Within HSE, the (311) surface of NdN (Fm-3m) (ending in half a plane of Nd over N, from the bulk band edges) (remark: 4f levels left out) is found to have an EA of 2.1 eV.